Calculated properties

orthorhombic PtZr2Si2 (Immm); PET-MAD-S 1.6 (machine-learned potential); frequency of the lowest Γ-point optical mode (negative values denote imaginary frequencies): 118.0 cm-1